Na2ThP2 (P-3m1, No. 164) was studied in r2SCAN+rVV10, where its net magnetic moment equals 0.00 μB per atom.
Na2PtI6 (R3, No. 146) was studied in r2SCAN+rVV10, where its net magnetic moment equals 0.00 μB per atom.
Within PBE, SrAg5 (P6/mmm) is found to have a net magnetic moment of 0.00 μB per atom.
Within r2SCAN, SrCaSn (Pnma) is found to have a net magnetic moment of 0.00 μB per atom.
Within r2SCAN, CsKCrO4 (P3m1, No. 156) is found to have a net magnetic moment of 0.00 μB per atom.
Within r2SCAN, LiAg2F6 (C2/c, No. 15) is found to have a net magnetic moment of 0.00 μB per atom.
Within r2SCAN+rVV10, CsSi (cesium monosilicide) (C2/c, No. 15) is found to have a net magnetic moment of 0.00 μB per atom.
Within PBE, ErB3O6 (R3, No. 146) (remark: 4f moments left out) is found to have a net magnetic moment of 0.00 μB per atom.
YCoB (P4/nmm, No. 129) was studied in PBE, where its net magnetic moment equals 0.00 μB per atom.
Within r2SCAN, Y4Zn2Bi3 (P6_3/mmc, No. 194) is found to have a net magnetic moment of 0.09 μB per atom.
Within r2SCAN, TiFe3Co8Al4 (Pm-3m, No. 221) is found to have a net magnetic moment of 1.00 μB per atom.
LiFe2F6 (P2, No. 3) was studied in r2SCAN+U (remark: the magnetic order is undecided), where its net magnetic moment equals 0.44 μB per atom.
LiW6Ge (Pm-3, No. 200) was studied in r2SCAN, where its net magnetic moment equals 0.00 μB per atom.
InSnI2Cl (Cm, No. 8) was studied in HSEsol, where its net magnetic moment equals 0.00 μB per atom.
Ge2ON2 (Cmc2_1, No. 36) was studied in r2SCANh, where its net magnetic moment equals 0.00 μB per atom.
Cu3Zn(OH)6Cl2 (P-3m1, No. 164) was studied in r2SCAN+rVV10 (remark: the magnetic order is undecided), where its net magnetic moment equals 0.17 μB per atom.
K2NaNbO2(O2)2 (P2_1, No. 4) was studied in r2SCAN, where its net magnetic moment equals 0.00 μB per atom.
KNa2Bi (Fm-3m) was studied in HSEsol, where its net magnetic moment equals 0.00 μB per atom.
Within r2SCAN, LiFeF4 (Pnc2) is found to have a net magnetic moment of 0.00 μB per atom.
KNiCl3 (R-3c) was studied in r2SCAN+U+rVV10, where its net magnetic moment equals 0.00 μB per atom.
MgH2P2O5 (C2, No. 5) was studied in PBE, where its net magnetic moment equals 0.00 μB per atom.
LiEuOTe (P4/nmm) was studied in r2SCAN (remark: the magnetic order is undecided), where its net magnetic moment equals 1.54 μB per atom.
Within PBE, PrOs4Si2 (P4_2/mnm, No. 136) (remark: 4f moments left out) is found to have a net magnetic moment of 0.00 μB per atom.
Th6ZnGe2 (I4/mcm, No. 140) was studied in r2SCAN, where its net magnetic moment equals 0.00 μB per atom.
YAu2Cd (Fm-3m) was studied in r2SCAN, where its net magnetic moment equals 0.00 μB per atom.
Ti2NiP2 (Cmc2_1, No. 36) was studied in r2SCAN, where its net magnetic moment equals 0.00 μB per atom.
Within r2SCAN+rVV10, spinel magnesium scandium selenide (Fd-3m, No. 227) is found to have a net magnetic moment of 0.00 μB per atom.
Within r2SCAN, K2SbF5 (potassium pentafluoroantimonate(III)) (Cmcm, No. 63) is found to have a net magnetic moment of 0.00 μB per atom.
Within r2SCAN+U+rVV10, NaMnPO4·H2O (P21) is found to have a net magnetic moment of 0.00 μB per atom.
V2Mn (I4/mmm, No. 139) was studied in r2SCAN (remark: the magnetic order is undecided), where its net magnetic moment equals 0.00 μB per atom.
Within r2SCAN+U, WF4 (Fmmm) is found to have a net magnetic moment of 0.00 μB per atom.
Within r2SCAN, CaRhGe (Pnma, No. 62) is found to have a net magnetic moment of 0.00 μB per atom.